Computed values

Within harmonic transition-state theory on optB88-vdW//rev-vdW-DF2, the reaction Zn(C2H5)2Cl* → Zn(C2H5)Cl* + C2H5* on Ru(0001) (remark: the same calculation in rev-vdW-DF2 missed its lab check on barriers; a reactant or product has no intact minimum; further bonds break past the saddle) is found to have a log10 of the forward rate coefficient in s⁻¹ at 200 °C of 12.6, a log10 of the forward rate coefficient in s⁻¹ at 300 °C of 12.7 and a log10 of the forward rate coefficient in s⁻¹ at 400 °C of 12.7.
the elementary step CH₄* → CH₃* + H* on Si-terminated MoSi₂(101̄1) (hexagonal phase) was studied in harmonic transition-state theory on RPBE//rev-vdW-DF2, where its log10 of the forward rate coefficient in s⁻¹ at 200 °C equals -7.6, its log10 of the forward rate coefficient in s⁻¹ at 300 °C equals -4.6, its log10 of the forward rate coefficient in s⁻¹ at 400 °C equals -2.4, its log10(k_rev/s⁻¹) at 300 °C, per site at unit coverages equals -3.0 and its log10 of the reaction probability per gas-surface collision at 300 °C equals -17.8.
Within harmonic transition-state theory on optB88-vdW//rev-vdW-DF2, the surface reaction IrCl(CO)₃* + AlH₃* ⟶ Ir(CO)₃* + AlH₃Cl* on the Al/Ir-terminated IrAl(110) slab (remark: the same calculation in rev-vdW-DF2 missed its lab check on barriers; a bond is so stretched that an adsorbate may be little more than its pieces; the path may rise further; the barrier may be far too high, as the path may not begin at the reactant's lowest pose; only an estimate, as no saddle converged) is found to have a log10 of the site-normalized forward rate constant in s⁻¹ at unit coverages, 200 °C of 1.5, a log10 of the site-normalized forward rate constant in s⁻¹ at unit coverages, 300 °C of 3.4, a log10 of the site-normalized forward rate constant in s⁻¹ at unit coverages, 400 °C of 4.7 and a log10(k_rev/s⁻¹) at 300 °C, per site at unit coverages of -6.7.
the reaction CH3C(CH3)CH3* → CH3C(CH2)CH3* + H* on Al-terminated RuAl(100) was studied in harmonic transition-state theory on rev-vdW-DF2 (remark: this method missed its lab check on barriers), where its log10 of the forward rate coefficient in s⁻¹ at 200 °C equals -0.6, its log10 of the forward rate coefficient in s⁻¹ at 300 °C equals 1.9, its log10 of the forward rate coefficient in s⁻¹ at 400 °C equals 3.6 and its log10(k_rev/s⁻¹) at 300 °C, per site at unit coverages equals 4.5.
Within harmonic transition-state theory on r2SCAN+rVV10//rev-vdW-DF2, the dissociation of adsorbed SiCl₄ into adsorbed SiCl₃ and Cl on Mo(321) (remark: the same calculation in rev-vdW-DF2 missed its lab check on barriers; further bonds break past the saddle) is found to have a log10 of the forward rate coefficient in s⁻¹ at 200 °C of 12.1, a log10 of the forward rate coefficient in s⁻¹ at 300 °C of 12.3, a log10 of the forward rate coefficient in s⁻¹ at 400 °C of 12.4, a log10(k_rev/s⁻¹) at 300 °C, per site at unit coverages of -8.0 and a log10 of the reaction probability per gas-surface collision at 300 °C of 0.0.
the dissociation of adsorbed OCHC(O)O into adsorbed OC(O)CO and H on Cu(111) was studied in harmonic transition-state theory on rev-vdW-DF2 (remark: this method missed its lab check on barriers), where its log10 of the forward rate coefficient in s⁻¹ at 200 °C equals 2.2, its log10 of the forward rate coefficient in s⁻¹ at 300 °C equals 4.1, its log10 of the forward rate coefficient in s⁻¹ at 400 °C equals 5.4 and its log10(k_rev/s⁻¹) at 300 °C, per site at unit coverages equals 8.9.
Within harmonic transition-state theory on r2SCAN+rVV10//rev-vdW-DF2, Si₂H₆* dissociation to 2 SiH₃* on the Si termination of NiSi₂(111) (remark: the same calculation in rev-vdW-DF2 missed its lab check on barriers; a lower path, on which other bonds change too, may exist) is found to have a log10 of the forward rate coefficient in s⁻¹ at 200 °C of 3.0, a log10 of the forward rate coefficient in s⁻¹ at 300 °C of 4.6, a log10 of the forward rate coefficient in s⁻¹ at 400 °C of 5.6, a log10(k_rev/s⁻¹) at 300 °C, per site at unit coverages of -6.4 and a log10 of the reaction probability per gas-surface collision at 300 °C of -7.8.
Within harmonic transition-state theory on optB88-vdW//rev-vdW-DF2, the reaction NH3* + O* → NH2* + OH* on Si-terminated NbSi2(10-12) (remark: the same calculation in rev-vdW-DF2 missed its lab check on barriers; the surface itself rearranges; the barrier may be too low, as DFT didn't follow the whole path) is found to have a log10 of the site-normalized forward rate constant in s⁻¹ at unit coverages, 200 °C of 5.4, a log10 of the site-normalized forward rate constant in s⁻¹ at unit coverages, 300 °C of 6.6 and a log10 of the site-normalized forward rate constant in s⁻¹ at unit coverages, 400 °C of 7.4.